Simulation summary

transition-state theory on r²SCAN+rVV10 gives tetrakis(ethylmethylamido)hafnium adsorbed on W(110), with half a layer of O in threefold hollows (2×1) (1.13 nm² cell, gas at 10 Pa) (remark: not checked against measurements; crowded by its periodic images) a log10 of the equilibrium fractional coverage by the intact molecule, ignoring reactions (250 °C) of 0.0.